Simulation summary

1. RuSb3Sr3 [Cmce, no. 64]: r2SCAN meta-GGA ΔHf -0.84 eV/atom
2. α-B2O3 [P3121]: r2SCAN meta-GGA ΔHf -2.54 eV/atom; vs expt.: formation enthalpy = -1272.8 kJ/mol (α (hexagonal), single crystal)
3. Sc4Si3 [P21/c, no. 14]: r2SCAN meta-GGA ΔHf -0.80 eV/atom
4. Gd4O5 [P-3m1, no. 164]: r2SCAN meta-GGA ΔHf -3.39 eV/atom
5. Ga2O5Zr [P21/c, no. 14]: r2SCAN meta-GGA ΔHf -2.65 eV/atom
6. AlP5Zn2 [I-4, no. 82]: LAK ΔHf -0.42 eV/atom
7. Al2GeSb2 [I41md, no. 109]: r2SCAN+rVV10 ΔHf -0.12 eV/atom
8. HgGa2S2 [P3m1]: r2SCAN+rVV10 ΔHf -0.37 eV/atom
9. Fe5Mn5Si6 [Amm2, no. 38]: r2SCAN meta-GGA ΔHf -0.34 eV/atom
10. Al5Co5Rh6 [Pmma, no. 51]: DFT (PBEsol) ΔHf -0.65 eV/atom
11. MgMnSe6Ta2 [P3, no. 143]: r2SCAN+rVV10 ΔHf -0.99 eV/atom
12. Nb2O7Ti [P21/c, no. 14], no spin: r2SCAN+rVV10 ΔHf -3.06 eV/atom
13. Co4Cr2P3 [Pnma, no. 62]: r2SCAN meta-GGA ΔHf -0.52 eV/atom
14. AlBeMgN4Nb [Pc, no. 7]: r2SCAN meta-GGA ΔHf -1.24 eV/atom
15. Al3GeMn [Pmm2, no. 25]: r2SCAN meta-GGA ΔHf -0.09 eV/atom
16. N4Si2Ti [P21/m, no. 11]: r2SCAN meta-GGA ΔHf -1.30 eV/atom
17. Zr2WN4 [P21]: r2SCAN meta-GGA ΔHf -1.38 eV/atom
18. MgO2V [R-3m, no. 166]: r2SCANh ΔHf -2.76 eV/atom
19. S4Sc2Zn [Fd-3m, no. 227]: r2SCAN meta-GGA ΔHf -1.85 eV/atom
20. Fe2Na4O12OsRu [P-1, no. 2]: r2SCAN+U ΔHf -1.51 eV/atom
21. Pd5Se [C2/m, no. 12]: r2SCAN meta-GGA ΔHf -0.10 eV/atom
22. B4N2O3 [Fdd2, no. 43]: r2SCAN meta-GGA ΔHf -1.99 eV/atom
23. Fe4GeO8 [R3m, no. 160]: r2SCAN meta-GGA ΔHf -1.62 eV/atom
24. O2Zr [P21/m, no. 11]: r2SCAN meta-GGA ΔHf -3.72 eV/atom; vs expt.: O2Zr (monoclinic, P21/c): formation enthalpy = -1100.6 kJ/mol (298 K)